{"compound": "CaCoRuC2", "space_group": "I-4m2", "method": "DFT (r2SCAN)", "interband part of Im ε(ω) at a photon energy of 0.5 eV": 8.5, "interband part of Im ε(ω) at a photon energy of 0.75 eV": 19, "interband part of Im ε(ω) at a photon energy of 1 eV": 13, "interband part of Im ε(ω) at a photon energy of 1.25 eV": 14, "interband part of Im ε(ω) at a photon energy of 1.5 eV": 15, "interband part of Im ε(ω) at a photon energy of 2 eV": 12}
{"compound": "Ti2IrAu intermetallic", "space_group": "No. 123", "method": "DFT (r2SCAN)", "interband part of Im ε(ω) at a photon energy of 0.5 eV": 80, "interband part of Im ε(ω) at a photon energy of 0.75 eV": 51, "interband part of Im ε(ω) at a photon energy of 1 eV": 32, "interband part of Im ε(ω) at a photon energy of 1.25 eV": 28, "interband part of Im ε(ω) at a photon energy of 1.5 eV": 24, "interband part of Im ε(ω) at a photon energy of 2 eV": 19}